First-principles data

## Se4 Sn1 Ti1, substitutional Bi on the Se site (Bi_Se) (next to 1 Sn and 2 Ti) in a sheet, with 12.5% bismuth
PBEsol results
thickness between the outermost atoms: 3.754 angstrom
mean dopant–neighbour distance over the 3 closest atoms: 2.909 angstrom
areal strain based on area per atom: 5.301 %

## Al2SeS, neutral Se vacancy in a sheet, 36-atom cell
PBEsol results
thickness between the outermost atoms: 5.122 angstrom
mean radial shift ⟨Δr⟩ of the defect's first neighbours (negative if inward): -0.282 angstrom
largest displacement of a host atom: 0.349 angstrom

## I1 P1 Zr1, substitutional Te on the I site (Te_I) in a sheet, with 25% tellurium
r²SCAN results
thickness between the outermost atoms: 3.310 angstrom
mean dopant–neighbour distance over the 3 closest atoms: 2.987 angstrom
areal strain based on area per atom: -2.590 %

## Hf3 S4 Se2, neutral vacant Se site (Va_Se) in a sheet, simulation box of 27 atoms
PBEsol results
thickness between the outermost atoms: 3.301 angstrom
mean radial shift ⟨Δr⟩ of the defect's first neighbours (negative if inward): 0.295 angstrom
largest displacement of a host atom: 0.303 angstrom

## Br3 Cl3 V2, substitutional S on the Cl site (S_Cl) in a sheet, with 16.7% sulfur
r²SCAN results
thickness between the outermost atoms: 3.036 angstrom
mean dopant–neighbour distance over the 2 closest atoms: 2.226 angstrom

## S4 Ta1 W1, substitutional Cl on the S site (Cl_S) (next to 1 Ta and 2 W) in a sheet, with 4.17% chlorine
PBE results
thickness between the outermost atoms: 3.203 angstrom
mean dopant–neighbour distance over the 3 closest atoms: 2.529 angstrom
areal strain based on area per atom: -0.029 %

## FeBr2, Cu substituting for Fe in a sheet, 8.33% Cu
PBEsol results
thickness between the outermost atoms: 3.007 angstrom
mean dopant–neighbour distance over the 6 closest atoms: 2.588 angstrom
areal strain based on area per atom: 0.622 %

## S3 Se1 Sn2, neutral vacant S site (Va_S) in a sheet, simulation box of 36 atoms
PBE results
thickness between the outermost atoms: 3.558 angstrom
mean radial shift ⟨Δr⟩ of the defect's first neighbours (negative if inward): 0.129 angstrom
largest displacement of a host atom: 0.584 angstrom

## PtSe2, neutral Se vacancy in a sheet, 36-atom cell
PBEsol results
thickness between the outermost atoms: 2.625 angstrom
mean radial shift ⟨Δr⟩ of the defect's first neighbours (negative if inward): -0.023 angstrom
largest displacement of a host atom: 0.077 angstrom

## Co1 F4 Mn1, film, in (100) orientation,, t_film ≈ 10 Å, surface ∥ parent {110}_tet, H replacing the outermost F
PBEsol results
thickness between the outermost atoms: 8.752 angstrom
first-neighbor distance from a substitutional site to the film's host atoms: 1.882 angstrom

## Pt1 S1 Se1, neutral Pt-on-S antisite (Pt_S) in a sheet, simulation box of 36 atoms
PBEsol results
thickness between the outermost atoms: 2.777 angstrom
mean radial shift ⟨Δr⟩ of the defect's first neighbours (negative if inward): 0.015 angstrom
largest displacement of a host atom: 0.029 angstrom

## BiSbTe3, Si substituting for Bi in a sheet, 12.5% Si
PBE results
thickness between the outermost atoms: 7.555 angstrom
mean dopant–neighbour distance over the 6 closest atoms: 2.907 angstrom
areal strain based on area per atom: -1.175 %